1. regular Si-Si bond with added H and Cl near the interface of Si4O5N2 on Si(001), z = 1.0 Å into Si, with z = 0 at interface 1: TASK (remark: one site in one model; one charge is only metastable; the defect moves or rebonds away from this site; its rebonding leaves an atom further out short of a bond; the same calculation in HSE06 missed its lab check) thermodynamic charge-state transition energy (0/-1) from the top of the silicon valence band 2.00 eV
2. Si vacancy near the interface of nitrided SiO2 on Si(110), 2.7 Å into the Si from interface 1, Si coordination 4: TASK (remark: one site in one model; one charge is only metastable; a nearby site is lower; a lower state of another sort isn't counted; the defect moves or rebonds away from this site; includes a wider rearrangement of the stack; its rebonding leaves an atom further out short of a bond; the same calculation in HSE06 missed its lab check) thermodynamic charge-state transition energy (0/-2) from the top of the silicon valence band 1.11 eV
3. interstitial H near the interface of HfO2/SiO2 on Si(001), 1.3 Å into the amorphous HfO2 from interface 3, the second interface of SiO2 with HfO2, bonded to 1 O at charge +1, bonded to 2 Hf at charge -1: TASK (remark: one site in one model; includes a wider rearrangement of the stack; not converged with the cell's size; the same calculation in HSE06 missed its lab check) thermodynamic charge-state transition energy (+1/-1) from the top of the silicon valence band 0.09 eV